Calculated properties

HSE06 gives CoPtNi₂SiGe [Imm2, #44] an average DOS within approximately ±0.4 eV of the Fermi level of 0.424 states/eV per atom. r2SCAN+rVV10 predicts that the point defect Hf(Mg) in B4 MgSe (1 out of 24) (remark: doubtful: it includes the strain energy of another functional's geometry) has an energy of substitution of 3.22 eV. GAM predicts that Mn substituting for Ni (next to 1 Pd and 6 Te) in CoPdNi2Te6 [R3] (1 in 6) (remark: doubtful) has an energy of substitution of -0.03 eV. rMS-RPBEl predicts that the neutral point defect v(Hf) in HfTaVC₂ [R3m, #160] (supercell size: 35 atoms) has an average DOS within approximately ±0.4 eV of the Fermi level of 0.477 states/eV per atom. HSE12s gives FeCoPt [I4mm, #107] a net magnetic moment μ of 1.94 μB per atom. r2SCAN+rVV10 gives the point defect Zn(Ga) (next to 8 Ga, 2 La and 2 Sc) in LaScGa₆ [P4/mmm, #123] (1 out of 24) an average DOS within approximately ±0.4 eV of the Fermi level of 0.424 states/eV per atom. Experiment gives undoped MgGeP2 (sphalerite, F-43m) a band gap of 2.0 eV. WC predicts that the point defect Au(Mg) in chalcopyrite MgGeP₂ (1 out of 10) has a computed largest spacing between adjacent energy levels near the Fermi level of 0.885 eV and a computed E_LUMO − E_HOMO of 0.000 eV. LDA predicts that MoOCl₃ [P2₁/c, #14] has a computed E_LUMO − E_HOMO of 0.421 eV. r2SCAN gives Y₄SnC₂Bi(11-20) surface [P-6m2, #187] (d_slab = 3.6 Å) a work function φ of 2.50 eV. r2SCAN gives V₃W₃Cr₂ [Immm, #71] an average DOS within approximately ±0.2 eV of the Fermi level of 0.573 states/eV per atom. r2SCAN predicts that HfZr₂NbN₄ [R-3m, #166] has a unit-cell parameter a of 3.206 Å and a unit-cell edge length c of 31.26 Å. PBEsol gives CrAlF₆(11-20) surface [R-3, #148] (d_slab = 7.4 Å) a surface energy per unit area of 0.94 J/m². r2SCAN predicts that the point defect Be(N) in PtN₂ [Pa-3, #205] (1 out of 16) has a unit-cell parameter a of 4.871 Å, an average distance from the dopant site to its nearest neighbor of 1.519 Å and a relative variation of the volume per atom of 3.221 %. r2SCAN gives the point defect Cd(Mn) (site 1 of 2) in Mn₄CrSe₈ [R-3m, #166] (1 out of 8) an average DOS within approximately ±0.4 eV of the Fermi level of 0.306 states/eV per atom, a near-EF spin polarization of 97.05 %, a net spin magnetization integrated over the cell of 31 Bohr magnetons and a largest single-site spin moment (m_max) of 4.386 Bohr magnetons. HSE06 predicts that YScGe₂ [Pmc2₁, #26] has an average DOS within approximately ±0.2 eV of the Fermi level of 0.363 states/eV per atom. r2SCAN+rVV10 gives HfMoZr₂Se₈ [C2/m, #12] a density ρ of 6.285 g cm⁻³, a mean nearest-neighbour distance of 2.618 Å, a unit-cell parameter a of 12.36 Å, a unit-cell edge length b of 7.335 Å, a unit-cell edge length c of 8.857 Å and an interaxial angle β in the conventional cell of 134.3 deg. r2SCAN gives SrNb2O6 [P-31m] a ΔEf of -3.15 eV per atom. HISS gives the neutral point defect V(Ag) (site 3 of 3) in Ag₅Al [Cmmm, #65] (supercell size: 36 atoms) an average DOS within approximately ±0.4 eV of the Fermi level of 0.250 states/eV per atom. MACE-MPA-0+D3(BJ) (machine-learned potential) predicts that CsRbCaH₄ [Cmcm, #63] has a transverse sound velocity vt of the polycrystalline aggregate of 2.147 km/s and an elastic Debye temperature θD of 256.3 K. EV93 predicts that ordered In₀.₅Al₀.₅As₀.₂₅Sb₀.₇₅(11-20) surface [P3m1, #156] (d_slab = 6.6 Å) has an E_vac − E_CBM of 3.97 eV. SevenNet-l3i5 (machine-learned potential) predicts that the point defect O(P) (site 3 of 4) in In₅Ga₂P₄As₃ [Cm, #8] (1 out of 12) has an energy of substitution of -1.25 eV. PBEsol predicts that the point defect In(Sn) in SrSnTeO₆ [P312, #149] (1 out of 6) has a net spin magnetization integrated over the cell of 1 Bohr magnetons and a largest single-site spin moment (m_max) of 0.094 Bohr magnetons. PBEsol+DMFT predicts that Zr₂HfNbSi₄Bi₄ [I4mm, #107] has a long-time d-shell moment in the paramagnet (maximum over sites) of 0.054 Bohr magnetons, a largest unscreened (instantaneous) d-shell local moment of 1.748 Bohr magnetons and a quasiparticle mass renormalisation of 1.023. PBEsol gives a (10-10) slab of Hf₂ZnC (film thickness ~8 Å, plane indexed on the ordered lattice, In replacing the outermost Zn atoms) a mean nearest-neighbour distance of 2.359 Å, a thickness d from the bottommost to the topmost atom of 7.170 Å and a nearest-neighbor distance between a substituted site and the rest of the film of 2.897 Å.